First-principles data

Task: estimate the r2SCAN meta-GGA result for the 57Fe Mössbauer spectrum of HfFeSi2 (space group Pnma).
Answer: isomer shift against α-iron (Fe) 0.14 mm/s, quadrupole splitting (Fe) -0.52 mm/s, field gradient Vzz (Fe) -2.81 ×10²¹ V/m² and field gradient's asymmetry (Fe) 0.86

Task: estimate the r2SCAN meta-GGA result for 57Fe Mössbauer spectroscopy of TiFe (space group #221).
Answer: isomer shift against α-iron (Fe) -0.28 mm/s and quadrupole splitting (Fe) 0.00 mm/s

Task: estimate the r2SCAN meta-GGA result for the 57Fe Mössbauer spectrum of BaMg2FeH8 (space group P-3m1).
Answer: isomer shift against α-iron (Fe) -0.04 mm/s, quadrupole splitting (Fe) -0.09 mm/s, field gradient Vzz (Fe) -0.57 ×10²¹ V/m² and field gradient's asymmetry (Fe) 0.00

Task: estimate the r2SCAN meta-GGA result for the 57Fe Mössbauer spectrum of double half-Heusler Ti2FeNiSb2 (space group I-42d).
Answer: isomer shift against α-iron (Fe) 0.05 mm/s, quadrupole splitting (Fe) 0.09 mm/s, field gradient Vzz (Fe) 0.52 ×10²¹ V/m² and field gradient's asymmetry (Fe) 0.00